DFT results

Measurements on Bi2Se3 (R-3m) find a hole mass of 0.12 m_e. According to GLLB-SC, paraguanajuatite (Bi2Se3) (remark: doubtful) has a m_h* (harmonic average over directions) of 0.170 mₑ.

At the DFT (LDA) level, V_Se^0 in 2H-MoSe2 (space group #194) (24-atom supercell at +3.6% equibiaxial strain parallel to (0001), Mo-rich growth conditions) (remark: doubtful: it includes the strain energy of another functional's geometry) shows an E_form of 2.67 eV.

At the DFT-PBE level, Sb_Si in zircon-type HfSiO4 (1 in every 8 substituted) shows a substitution energy E_sub of 7.61 eV.

At the DFT-r2SCAN level, Li_i^0 in AgSbTe2 (space group #166) (28 atoms per supercell) shows a density of states N(E) averaged over approximately E_F ± 0.4 eV of 0.206 states/eV per atom.

According to DFT-PBEsol, HfTiGa4 (space group #119) has a density of states N(E) averaged over approximately E_F ± 0.4 eV of 0.363 states/eV per atom.

At the DFT-PBEsol level, the vacancy-ordered double perovskite Cs2PbCl6 (110) surface (t_film = 7.7 Å) shows an ionization potential (IP) of 7.29 eV.

At the DFT-PBEsol level, Hf_La in La3Al (space group #221) (1 in every 24 substituted) shows a lattice parameter along the a axis of 4.856 Å, an avg. dopant–NN distance (12 neighbors) of 3.329 Å and a change in average atomic volume of -1.578 %.

At the DFT-HSE06 level, the (11-20) surface of Al2PAs (space group R3m) (5.9 Å film) shows an E_vac − E_CBM of 4.97 eV.

According to DFT-PBEsol, the Ag2PdSn (11-20) surface (space group #156) (t_film = 7.7 Å) (remark: doubtful) has a density of states N(E) averaged over approximately E_F ± 0.2 eV of 0.326 states/eV per atom.

According to DFT-PBE, a two-dimensional crystal of Sn2Ge2H (outermost H replaced by Cl) (remark: doubtful) has an E_vac − E_F of 6.27 eV.

At the DFT-PBEsol level, Cd6Se5S (space group #157) shows a ΔH_f of -0.58 eV atom⁻¹.

At the DFT-PBE level, Mo_S^0 in a sheet of MoS2 (36 atoms per supercell) (remark: doubtful) shows an ionization potential (IP) of 4.73 eV.

According to DFT-HSE06, Mo2SSeTe2 (space group P3m1) has a computed widest band gap in the vicinity of the Fermi level of 0.318 eV and a computed energy gap between occupied and unoccupied states of 0.318 eV.

At the rev-vdW-DF2 level, a two-dimensional crystal of PbSnO2Cl2 (space group #7) (1L) shows an average nearest-neighbor distance of 2.219 Å, a separation of the outermost nuclei along the surface normal of 5.956 Å, a lattice parameter along the a axis of 5.705 Å and a cell length b of 5.762 Å.

At the HSE06@PBE level, the monoclinic ZnWO4 (001) surface (t_film = 12.3 Å) shows a computed minimum direct energy gap of 4.830 eV.

According to DFT-PBEsol, Ba_Rb in Rb2Hg7 (space group #164) (25% Ba doping) has a density of states N(E) averaged over approximately E_F ± 0.4 eV of 0.421 states/eV per atom.